Calculated properties

compound  space group  system  theory  hole mass (harmonic mean over directions) [m_e]  energy relative to the unstrained cell [meV/atom]  shear stress [GPa]  expt.
3C-SiC  No. 216  [001], [110] shear strain component = +3.6%  GFN1-xTB (tight binding)  0.758  8.069  6.375  unstrained SiC (3C, F-43m): hole mass = 0.45 m_e